Calculated properties

Crystal  Space group  System  Method  Result
Sc4PSe2S  P2/m  Te substituting for S, 1 in 4  DFT-HSE06  D(E) averaged from about 0.4 eV below to about 0.4 eV above E_F 0.362 states/eV per atom
In₈PdY₂  P4/mmm  -  DFT-PBEsol  D(E) averaged from about 0.4 eV below to about 0.4 eV above E_F 0.362 states/eV per atom
Al₂AuPtCa  P4/nmm  -  DFT-PBEsol  D(E) averaged from about 0.4 eV below to about 0.4 eV above E_F 0.499 states/eV per atom
Sr4Pd8BiSb3  Fmm2  -  DFT-PBEsol  D(E) averaged from about 0.4 eV below to about 0.4 eV above E_F 0.458 states/eV per atom; formation energy referenced to the Pmmn phases of SrPd₂Bi and SrPd₂Sb 0.029 meV per atom